When a V_O–2F complex near the a-SiO2/a-InGaZnO4 interface in model 2 (at a depth of 0.5 Å in amorphous SiO2 from interface 2) is calculated with DFT (r2SCAN) (remark: one site in one model; shallow levels aren't counted), the lowest-formation-energy charge state across the whole amorphous InGaZnO4 band gap is 0.00 e.
When tin on the gallium site with added fluorine near the interface of a-Al2O3 on a-InGaZnO4 (at a depth of 2.5 Å in amorphous InGaZnO4 from interface 1) is calculated with DFT (r2SCAN) (remark: one site in one model; shallow levels aren't counted; includes a wider rearrangement of the stack), the lowest-formation-energy charge state across the whole amorphous InGaZnO4 band gap is 0.00 e.
When an O vacancy with added H near the interface of amorphous HfO2 on amorphous InGaZnO4 (2.4 Å into the amorphous InGaZnO4 from interface 1) is calculated with HISS (remark: one site in one model; shallow levels aren't counted; the passivant doesn't stay bonded at the defect; includes a wider rearrangement of the stack; its depth differs with its charge), the lowest-formation-energy charge state across the whole amorphous InGaZnO4 band gap is 3 e.